{"formula": "InCa3Sb3", "sg": "Pnma", "xc": "r²SCAN+rVV10", "electron mass (along b) [m_e]": 0.15, "electron mass (along a) [m_e]": 0.34, "electron mass (along c) [m_e]": 0.67}
{"formula": "calcite-type scandium orthoborate", "sg": "R-3c", "xc": "DFT (r2SCAN)", "electron mass (in the ab plane) [m_e]": 1.6, "electron mass (along c) [m_e]": 1.6}
{"formula": "InBa3P3", "sg": "Pnma", "xc": "r²SCAN+rVV10", "electron mass (along b) [m_e]": 0.19, "electron mass (along a) [m_e]": 0.92, "electron mass (along c) [m_e]": 1.1}
{"formula": "CrBi2Tl3S6", "sg": "C2/m", "xc": "r²SCAN+rVV10", "electron mass (along b) [m_e]": 0.67, "electron mass (at 7° from the normal to the ab plane) [m_e]": 0.70, "electron mass (at 7° from a) [m_e]": 1.3}
{"formula": "C10H11NO2S", "sg": "P-1", "xc": "r²SCAN+rVV10", "electron mass (at 14° from c) [m_e]": 6.2, "electron mass (at 22° from [110]) [m_e]": 30, "electron mass (at 23° from the normal to the ac plane) [m_e]": 49}
{"formula": "Ge3AsP2", "sg": "C2/m", "xc": "r²SCAN+rVV10", "electron mass (at 17° from the normal to the ab plane) [m_e]": 0.30, "electron mass (along b) [m_e]": 0.39, "electron mass (at 17° from a) [m_e]": 0.94}
{"formula": "CuNaCl4", "sg": "P2_1/c", "xc": "r²SCAN+rVV10", "electron mass (at 7° from the normal to the bc plane) [m_e]": 1.6, "electron mass (along b) [m_e]": 2.3, "electron mass (at 7° from c) [m_e]": 8.7}
{"formula": "BaSr2Ge3O9", "sg": "P-1", "xc": "DFT (r2SCAN)", "electron mass (at 9° from [1−1−1]) [m_e]": 0.43, "electron mass (at 20° from [1−11]) [m_e]": 0.44, "electron mass (at 18° from [110]) [m_e]": 0.46}